Simulation summary

* amorphous 3:1:1 indium-gallium-zinc oxide, O atom (bonded to 3 In and 1 Ga; 2.87 Å from the defect) at an O vacancy (charge +2; the missing O was bonded to 3 In; nearest metals In at 2.2 Å, In at 2.5 Å, In at 3.1 Å, Ga at 3.5 Å and In at 3.5 Å): DFT (r2SCAN) (remark: such values missed their lab check; a learned potential made the glass) C_Q (e²qQ/h) of ¹⁷O -3.16 MHz, quadrupole asymmetry parameter η 0.11